Simulation summary

Q: What does DFT-r2SCAN give for trigonal CaY<sub>4</sub>ReIr<sub>2</sub>AlH<sub>24</sub> (P3m1)?
A: The volume per atom is 10.1 Å³ per atom.